Computed values

Pb2Sc2O5 (Pbam, #55), under 6 GPa pressure
functional: HSE06
calculated minimum direct band gap: 2.581 eV

Be2Si2P3As (P1), P1 order with 58% unlike pairs
functional: r2SCAN
orientationally averaged effective hole mass (harmonic average): 0.323 m₀
energy per atom referenced to the C2 atomic arrangement: 42.46 meV atom⁻¹